DFT results

r²SCAN run on Cu4Ca3 (space group #71) finished: shear modulus = 21 GPa, elastic modulus (E) = 54 GPa
r²SCAN run on ZnCdGe2P4 (space group #82) finished: shear modulus = 46 GPa, elastic modulus (E) = 115 GPa